Calculated properties

According to HSE06, Al2S3 [R-3c] has a theoretical VBM–CBM gap of 3.37 eV. Measurements on Al2S3 (α, P61) find a band gap of 4.1 eV (300 K).
At the r2SCAN+rVV10 level, PdSeSi [Pca21] shows an E_f of -0.48 eV/atom.
At the r2SCAN level, YAl3C [Cmcm] shows a mass per unit volume of 3.51 g cm⁻³, a crystal binding energy relative to isolated atoms of 4.69 eV/atom and a Fermi-level density of states of 0.368 per eV per atom.
According to r2SCAN, Cr2N [P-31m] has a largest atomic magnetic moment of 2.15 Bohr magnetons, a spontaneous magnetization of 0.00 T, an abs((N_↑ − N_↓)/(N_↑ + N_↓)) at E_F of 0.0 % and an energetic preference for ferromagnetism over the lowest-lying alternative ordering of -169 meV per magnetic atom.
According to r2SCAN, Li17Rh6Sr6 [Fm-3m] has a volume of 20.1 Å3/atom.
At the r2SCAN, of the electrons alone, at long wavelengths level, monoclinic AsGe shows a Δn of 0.227 and a refractive index (RI) of 3.620.
At the PBE level, S3SbTl3 [R3m] shows a theoretical smallest valence-to-conduction band separation at the same k-point of 0.72 eV.
According to HSE06, of the electrons alone, at long wavelengths, BaF6Mg2 [Fm-3m] has a Δn of 0.000 and a refractive index (RI) of 1.430.